Calculated properties

Ru/o-Hf0.5Zr0.5O2/Ru stack in short circuit ((111)-oriented Pca2_1 film, (0001)-oriented metal), 6 cation planes thick, ordered alloy, hcp Ru strained to fit the film, abrupt single-domain model, polarization counted from cubic fluorite, with 1/2 H added for each outermost cation at its top interface, polarized toward the top interface, at the interface that the polarization points away from; r2SCAN+rVV10 (remark: not checked against measurements); interfacial separation (outermost film cations to first electrode plane) 2.89 angstrom; first-layer buckling of the electrode 0.15 angstrom; total Bader charge in the interface-side half of the electrode slab 1.34 e/nm²; average net Bader charge of the outermost O in the film -1.24 e; Δz_max of the film's O beyond its outermost cations 0.98 angstrom
P4mm BaTiO3(001) ferroelectric capacitor with SrO-terminated SrVO3(001) top and bottom electrodes in short circuit, 17 cation planes thick, ending in TiO2, cubic perovskite SrVO3 strained to fit the film, abrupt single-domain model, at the interface that the polarization points away from; r2SCAN+rVV10 (remark: not checked against measurements); interfacial separation (outermost film cations to first electrode plane) 1.99 angstrom; first-layer buckling of the electrode 0.08 angstrom; total Bader charge in the interface-side half of the electrode slab 1.66 e/nm²; average net Bader charge of the outermost O in the film -1.31 e; Δz_max of the film's O beyond its outermost cations 0.13 angstrom
P4mm BaTiO3(001) ferroelectric capacitor with SrO-terminated SrRuO3(001) top and bottom electrodes in short circuit, 17 cation planes thick, ending in TiO2, at -2% biaxial strain, cubic perovskite SrRuO3 strained to fit the film, abrupt single-domain model, at the interface that the polarization points toward; r2SCAN+rVV10 (remark: not checked against measurements); interfacial separation (outermost film cations to first electrode plane) 1.89 angstrom; first-layer buckling of the electrode 0.13 angstrom; total Bader charge in the interface-side half of the electrode slab 0.64 e/nm²; average net Bader charge of the outermost O in the film -1.30 e; Δz_max of the film's O beyond its outermost cations -0.12 angstrom
Hf0.5Zr0.5O2(001) thin-film capacitor (monoclinic P21/c phase, Mo(110) electrodes, short-circuited), 8 cation planes thick, ordered alloy, clamped to the polar phase's lattice, twofold axis a along the polar phase's long axis, bcc Mo strained to fit the film, abrupt single-domain model, at the wider of its two interfaces; r2SCAN+rVV10 (remark: not checked against measurements); interfacial separation (outermost film cations to first electrode plane) 2.76 angstrom; first-layer buckling of the electrode 0.30 angstrom; total Bader charge in the interface-side half of the electrode slab 1.46 e/nm²; average net Bader charge of the outermost O in the film -1.27 e; Δz_max of the film's O beyond its outermost cations 1.27 angstrom
W/o-Hf0.5Zr0.5O2/W stack in short circuit ((001)-oriented Pca2_1 film, (110)-oriented metal), 8 cation planes thick, ordered alloy, bcc W strained to fit the film, abrupt single-domain model, polarization counted from cubic fluorite, with Ti in place of all the outermost cations at its top interface, polarized toward the top interface, at the interface that the polarization points away from; r2SCAN+rVV10 (remark: not checked against measurements); interfacial separation (outermost film cations to first electrode plane) 2.81 angstrom; first-layer buckling of the electrode 0.22 angstrom; total Bader charge in the interface-side half of the electrode slab 3.26 e/nm²; average net Bader charge of the outermost O in the film -1.25 e; Δz_max of the film's O beyond its outermost cations 1.50 angstrom
P4mm PbTiO3(001) ferroelectric capacitor with SrO-terminated SrRuO3(001) top and bottom electrodes in short circuit, 17 cation planes thick, ending in TiO2, at -3% biaxial strain, cubic perovskite SrRuO3 strained to fit the film, abrupt single-domain model, at the interface that the polarization points toward; r2SCAN+rVV10 (remark: not checked against measurements); interfacial separation (outermost film cations to first electrode plane) 1.97 angstrom; first-layer buckling of the electrode 0.35 angstrom; total Bader charge in the interface-side half of the electrode slab -0.46 e/nm²; average net Bader charge of the outermost O in the film -1.28 e; Δz_max of the film's O beyond its outermost cations -0.32 angstrom
a shorted capacitor of tetragonal (P4mm) BaTiO3 (001) between Au(001) electrodes, 17 cation planes thick, ending in BaO, fcc Au strained to fit the film, abrupt single-domain model, at the interface that the polarization points toward; r2SCAN+rVV10 (remark: not checked against measurements); interfacial separation (outermost film cations to first electrode plane) 3.22 angstrom; first-layer buckling of the electrode 0.16 angstrom; total Bader charge in the interface-side half of the electrode slab -1.39 e/nm²; average net Bader charge of the outermost O in the film -1.25 e; Δz_max of the film's O beyond its outermost cations -0.12 angstrom
RuAl(001)/PbTiO3(001)/RuAl(001) capacitor (P4mm film, Ru-terminated electrodes) under short-circuit boundary conditions, 17 cation planes thick, ending in PbO, CsCl-type RuAl strained to fit the film, abrupt single-domain model, at the interface that the polarization points toward; r2SCAN+rVV10 (remark: not checked against measurements; the electrode is strained by up to 8.0%); interfacial separation (outermost film cations to first electrode plane) 2.60 angstrom; first-layer buckling of the electrode 0.14 angstrom; total Bader charge in the interface-side half of the electrode slab -1.39 e/nm²; average net Bader charge of the outermost O in the film -1.16 e; Δz_max of the film's O beyond its outermost cations -0.47 angstrom
Al(111)/wz-Al0.67Sc0.33N(0001)/Al(111) heterostructure under short-circuit conditions, 8 cation planes thick, ordered alloy with zigzag chains of the rarer cation, fcc Al strained to fit the film, abrupt single-domain model, with 1 N added for each outermost cation at its top interface, polarized toward the top interface, at the interface that the polarization points toward; r2SCAN+rVV10 (remark: not checked against measurements; an electrode reconstructed); interfacial separation (outermost film cations to first electrode plane) 3.05 angstrom; first-layer buckling of the electrode 3.05 angstrom; total Bader charge in the interface-side half of the electrode slab 20.96 e/nm²; average net Bader charge of the outermost N in the film -2.30 e; Δz_max of the film's N beyond its outermost cations 1.99 angstrom
short-circuited NbN(111)/Al0.67Sc0.33N(0001)/NbN(111) capacitor with a wurtzite film and Nb-terminated electrodes, ordered-alloy slab of 8 cation planes, minority cations forming zigzag chains, NaCl-structure NbN strained to fit the slab, abrupt single-domain approximation, interface where the polarization points out of the slab; r2SCAN+rVV10 (remark: not checked against measurements; the electrode is strained by up to 5.0%); interfacial separation (outermost film cations to first electrode plane) 2.26 angstrom; first-layer buckling of the electrode 0.33 angstrom; total Bader charge in the interface-side half of the electrode slab 1.29 e/nm²; average net Bader charge of the outermost N in the film -2.23 e; Δz_max of the film's N beyond its outermost cations -0.33 angstrom
short-circuited CoSi2(111)/Al0.75Sc0.25N(0001)/CoSi2(111) capacitor with a wurtzite film and Si-terminated electrodes, 8 cation planes thick, ordered alloy with zigzag chains of the rarer cation, fluorite-type CoSi2 strained to fit the film, abrupt single-domain model, at the interface that the polarization points away from; r2SCAN+rVV10 (remark: not checked against measurements; an electrode reconstructed); interfacial separation (outermost film cations to first electrode plane) 2.33 angstrom; first-layer buckling of the electrode 0.04 angstrom; total Bader charge in the interface-side half of the electrode slab 5.43 e/nm²; average net Bader charge of the outermost N in the film -2.22 e; Δz_max of the film's N beyond its outermost cations 0.65 angstrom
a shorted capacitor of wurtzite AlN (0001) between Rh(111) electrodes, 8 cation planes thick, fcc Rh strained to fit the film, abrupt single-domain model, at the interface that the polarization points away from; r2SCAN+rVV10 (remark: not checked against measurements); interfacial separation (outermost film cations to first electrode plane) 2.58 angstrom; first-layer buckling of the electrode 0.10 angstrom; total Bader charge in the interface-side half of the electrode slab 2.13 e/nm²; average net Bader charge of the outermost N in the film -2.02 e; Δz_max of the film's N beyond its outermost cations 0.55 angstrom
a shorted capacitor of tetragonal (P4mm) BaTiO3 (001) between Al(001) electrodes, 17 cation planes thick, ending in BaO, fcc Al strained to fit the film, abrupt single-domain model, at the interface that the polarization points toward; r2SCAN+rVV10 (remark: not checked against measurements; an electrode reconstructed); interfacial separation (outermost film cations to first electrode plane) 2.82 angstrom; first-layer buckling of the electrode 1.01 angstrom; total Bader charge in the interface-side half of the electrode slab 3.35 e/nm²; average net Bader charge of the outermost O in the film -1.58 e; Δz_max of the film's O beyond its outermost cations 0.53 angstrom
short-circuited Mo(110)/HfO2(100)/Mo(110) capacitor with a tetragonal (P42/nmc) film, 8 cation planes thick, clamped to the polar phase's lattice, pseudocubic indices, fourfold axis in the plane along the polar phase's long axis, bcc Mo strained to fit the film, abrupt single-domain model, at the wider of its two interfaces; r2SCAN+rVV10 (remark: not checked against measurements; the film reconstructed here); interfacial separation (outermost film cations to first electrode plane) 2.68 angstrom; first-layer buckling of the electrode 0.29 angstrom; total Bader charge in the interface-side half of the electrode slab 1.85 e/nm²; average net Bader charge of the outermost O in the film -1.26 e; Δz_max of the film's O beyond its outermost cations 1.17 angstrom
a shorted capacitor of tetragonal (P4mm) BaTiO3 (001) between Pt(001) electrodes, 25 cation planes thick, ending in TiO2, fcc Pt strained to fit the film, abrupt single-domain model, at the interface that the polarization points toward; r2SCAN+rVV10 (remark: not checked against measurements); interfacial separation (outermost film cations to first electrode plane) 2.00 angstrom; first-layer buckling of the electrode 0.00 angstrom; total Bader charge in the interface-side half of the electrode slab -0.39 e/nm²; average net Bader charge of the outermost O in the film -1.15 e; Δz_max of the film's O beyond its outermost cations -0.14 angstrom
Al(111)/wz-GaN(0001)/Al(111) heterostructure under short-circuit conditions, 8 cation planes thick, fcc Al strained to fit the film, single domain, at the interface that the polarization points away from; r2SCAN+rVV10 (remark: not checked against measurements; an electrode reconstructed; an interface reacted); interfacial separation (outermost film cations to first electrode plane) 3.15 angstrom; first-layer buckling of the electrode 2.45 angstrom; total Bader charge in the interface-side half of the electrode slab 31.44 e/nm²; average net Bader charge of the outermost N in the film -2.41 e; Δz_max of the film's N beyond its outermost cations 3.89 angstrom
a shorted capacitor of wurtzite Ga0.67Sc0.33N (0001) between Ti-ended TiN(111) electrodes, 8 cation planes thick, ordered alloy with zigzag chains of the rarer cation, rock-salt TiN strained to fit the film, single domain, at the interface that the polarization points away from; r2SCAN+rVV10 (remark: not checked against measurements; an interface reacted); interfacial separation (outermost film cations to first electrode plane) 2.47 angstrom; first-layer buckling of the electrode 0.08 angstrom; total Bader charge in the interface-side half of the electrode slab 11.09 e/nm²; average net Bader charge of the outermost N in the film -1.70 e; Δz_max of the film's N beyond its outermost cations 1.28 angstrom
metal-ferroelectric-metal stack of (111)-oriented Pca2_1 Hf0.5Zr0.5O2 and Si-terminated CoSi2(111) at zero bias, 6 cation planes thick, ordered alloy, fluorite-type CoSi2 strained to fit the film, abrupt single-domain model, polarization counted from cubic fluorite, at the interface that the polarization points away from; r2SCAN+rVV10 (remark: not checked against measurements); interfacial separation (outermost film cations to first electrode plane) 2.61 angstrom; first-layer buckling of the electrode 0.41 angstrom; total Bader charge in the interface-side half of the electrode slab 2.80 e/nm²; average net Bader charge of the outermost O in the film -1.40 e; Δz_max of the film's O beyond its outermost cations 1.17 angstrom
NiAl(001)/PbTiO3(001)/NiAl(001) capacitor (P4mm film, Ni-terminated electrodes) under short-circuit boundary conditions, 17 cation planes thick, ending in TiO2, CsCl-type NiAl strained to fit the film, abrupt single-domain model, at the interface that the polarization points toward; r2SCAN+rVV10 (remark: not checked against measurements); interfacial separation (outermost film cations to first electrode plane) 1.78 angstrom; first-layer buckling of the electrode 0.00 angstrom; total Bader charge in the interface-side half of the electrode slab 0.36 e/nm²; average net Bader charge of the outermost O in the film -1.22 e; Δz_max of the film's O beyond its outermost cations -0.15 angstrom
ferroelectric o-phase (Pca21) Hf0.5Zr0.5O2 (001) layer between two grounded Ti-terminated TiN (111) contacts, 8 cation planes thick, ordered alloy, at -1% biaxial strain, rock-salt TiN strained to fit the film, abrupt single-domain model, polarization counted from cubic fluorite, at the interface that the polarization points away from; r2SCAN+rVV10 (remark: not checked against measurements); interfacial separation (outermost film cations to first electrode plane) 2.79 angstrom; first-layer buckling of the electrode 0.16 angstrom; total Bader charge in the interface-side half of the electrode slab 6.16 e/nm²; average net Bader charge of the outermost O in the film -1.40 e; Δz_max of the film's O beyond its outermost cations 1.68 angstrom
Ir(110)/wz-Al0.67Sc0.33N(0001)/Ir(110) heterostructure under short-circuit conditions, 8 cation planes thick, ordered alloy with zigzag chains of the rarer cation, fcc Ir strained to fit the film, abrupt single-domain model, at the interface that the polarization points away from; r2SCAN+rVV10 (remark: not checked against measurements); interfacial separation (outermost film cations to first electrode plane) 2.42 angstrom; first-layer buckling of the electrode 0.09 angstrom; total Bader charge in the interface-side half of the electrode slab 1.07 e/nm²; average net Bader charge of the outermost N in the film -1.88 e; Δz_max of the film's N beyond its outermost cations 0.64 angstrom
short-circuited MoN/wz-Ga0.67Sc0.33N/MoN heterostructure (N-terminated electrodes, all layers (0001)-oriented), 8 cation planes thick, ordered alloy with zigzag chains of the rarer cation, NiAs-type MoN strained to fit the film, abrupt single-domain model, at the interface that the polarization points toward; r2SCAN+rVV10 (remark: not checked against measurements; an electrode reconstructed); interfacial separation (outermost film cations to first electrode plane) 1.98 angstrom; first-layer buckling of the electrode 0.06 angstrom; total Bader charge in the interface-side half of the electrode slab -5.08 e/nm²; average net Bader charge of the outermost N in the film -1.63 e; Δz_max of the film's N beyond its outermost cations -0.62 angstrom
short-circuited TiN(111)/Al0.67Sc0.33N(0001)/TiN(111) capacitor with a wurtzite film and Ti-terminated electrodes, 8 cation planes thick, ordered alloy with zigzag chains of the rarer cation, rock-salt TiN strained to fit the film, abrupt single-domain model, with 2/3 N added for each outermost cation at its top interface, polarized away from the top interface, at the interface that the polarization points toward; r2SCAN+rVV10 (remark: not checked against measurements; the electrode is strained by up to 5.6%; an electrode reconstructed); interfacial separation (outermost film cations to first electrode plane) 2.59 angstrom; first-layer buckling of the electrode 0.24 angstrom; total Bader charge in the interface-side half of the electrode slab 0.20 e/nm²; average net Bader charge of the outermost N in the film -2.23 e; Δz_max of the film's N beyond its outermost cations -0.48 angstrom
ferroelectric o-phase (Pca21) Hf0.5Zr0.5O2 (001) layer between two grounded Ta-terminated TaN (111) contacts, 4 cation planes thick, ordered alloy, rock-salt TaN strained to fit the film, abrupt single-domain model, polarization counted from cubic fluorite, at the interface that the polarization points toward; r2SCAN+rVV10 (remark: not checked against measurements; an electrode reconstructed); interfacial separation (outermost film cations to first electrode plane) 2.52 angstrom; first-layer buckling of the electrode 0.41 angstrom; total Bader charge in the interface-side half of the electrode slab 1.30 e/nm²; average net Bader charge of the outermost O in the film -1.32 e; Δz_max of the film's O beyond its outermost cations 0.98 angstrom
Pd(111)/wz-GaN(0001)/Pd(111) heterostructure under short-circuit conditions, 8 cation planes thick, fcc Pd strained to fit the film, abrupt single-domain model, at the interface that the polarization points toward; r2SCAN+rVV10 (remark: not checked against measurements); interfacial separation (outermost film cations to first electrode plane) 2.24 angstrom; first-layer buckling of the electrode 0.12 angstrom; total Bader charge in the interface-side half of the electrode slab -2.81 e/nm²; average net Bader charge of the outermost N in the film -1.55 e; Δz_max of the film's N beyond its outermost cations -0.69 angstrom
short-circuited NbN(111)/Al0.75Y0.25N(0001)/NbN(111) capacitor with a wurtzite film and Nb-terminated electrodes, ordered-alloy slab of 8 cation planes, minority cations forming zigzag chains, NaCl-structure NbN strained to fit the slab, abrupt single-domain approximation, interface where the polarization points into the slab; r2SCAN+rVV10 (remark: not checked against measurements; the electrode is strained by up to 7.4%; an electrode reconstructed); interfacial separation (outermost film cations to first electrode plane) 2.63 angstrom; first-layer buckling of the electrode 0.11 angstrom; total Bader charge in the interface-side half of the electrode slab 3.92 e/nm²; average net Bader charge of the outermost N in the film -2.11 e; Δz_max of the film's N beyond its outermost cations 0.64 angstrom
metal-ferroelectric-metal stack of (001)-oriented P4mm BaTiO3 and Cr(001) electrodes at zero bias, 17 cation planes thick, ending in BaO, bcc Cr strained to fit the film, abrupt single-domain model, polarity named as it started, at the interface that the polarization points toward; r2SCAN+rVV10 (remark: not checked against measurements; the film lost most of its polarization as it relaxed); interfacial separation (outermost film cations to first electrode plane) 2.55 angstrom; first-layer buckling of the electrode 0.40 angstrom; total Bader charge in the interface-side half of the electrode slab 2.10 e/nm²; average net Bader charge of the outermost O in the film -1.25 e; Δz_max of the film's O beyond its outermost cations 0.60 angstrom
Pt(111)/wz-Al0.67Sc0.33N(0001)/Pt(111) heterostructure under short-circuit conditions, 8 cation planes thick, ordered alloy with zigzag chains of the rarer cation, at +1% biaxial strain, fcc Pt strained to fit the film, abrupt single-domain model, at the interface that the polarization points toward; r2SCAN+rVV10 (remark: not checked against measurements); interfacial separation (outermost film cations to first electrode plane) 2.38 angstrom; first-layer buckling of the electrode 0.17 angstrom; total Bader charge in the interface-side half of the electrode slab -5.10 e/nm²; average net Bader charge of the outermost N in the film -2.17 e; Δz_max of the film's N beyond its outermost cations -0.40 angstrom
shorted metal/Al0.67Sc0.33N/metal structure ((0001)-oriented wurtzite film, Re(0001) electrodes), 8 cation planes thick, ordered alloy with zigzag chains of the rarer cation, hcp Re strained to fit the film, abrupt single-domain model, at the interface that the polarization points toward; r2SCAN+rVV10 (remark: not checked against measurements); interfacial separation (outermost film cations to first electrode plane) 2.48 angstrom; first-layer buckling of the electrode 0.19 angstrom; total Bader charge in the interface-side half of the electrode slab -4.24 e/nm²; average net Bader charge of the outermost N in the film -2.20 e; Δz_max of the film's N beyond its outermost cations -0.50 angstrom
ferroelectric o-phase (Pca21) Hf0.5Zr0.5O2 (001) layer between two grounded Zr-terminated ZrN (111) contacts, 8 cation planes thick, ordered alloy, rock-salt ZrN strained to fit the film, abrupt single-domain model, polarization counted from cubic fluorite, at the interface that the polarization points away from; r2SCAN+rVV10 (remark: not checked against measurements; the electrode is strained by up to 6.7%); interfacial separation (outermost film cations to first electrode plane) 2.92 angstrom; first-layer buckling of the electrode 0.19 angstrom; total Bader charge in the interface-side half of the electrode slab 5.95 e/nm²; average net Bader charge of the outermost O in the film -1.40 e; Δz_max of the film's O beyond its outermost cations 1.59 angstrom
ferroelectric o-phase (Pca21) ZrO2 (111) layer between two grounded W-terminated WN (0001) contacts, 6 cation planes thick, NiAs-type WN strained to fit the film, abrupt single-domain model, polarization counted from cubic fluorite, at the interface that the polarization points toward; r2SCAN+rVV10 (remark: not checked against measurements); interfacial separation (outermost film cations to first electrode plane) 2.79 angstrom; first-layer buckling of the electrode 0.18 angstrom; total Bader charge in the interface-side half of the electrode slab 0.15 e/nm²; average net Bader charge of the outermost O in the film -1.30 e; Δz_max of the film's O beyond its outermost cations 1.21 angstrom
P4mm BaTiO3(001) ferroelectric capacitor with MoO2-terminated SrMoO3(001) top and bottom electrodes in short circuit, 17 cation planes thick, ending in BaO, cubic perovskite SrMoO3 strained to fit the film, abrupt single-domain model, at the interface that the polarization points toward; r2SCAN+rVV10 (remark: not checked against measurements); interfacial separation (outermost film cations to first electrode plane) 2.09 angstrom; first-layer buckling of the electrode 0.03 angstrom; total Bader charge in the interface-side half of the electrode slab -0.82 e/nm²; average net Bader charge of the outermost O in the film -1.25 e; Δz_max of the film's O beyond its outermost cations 0.01 angstrom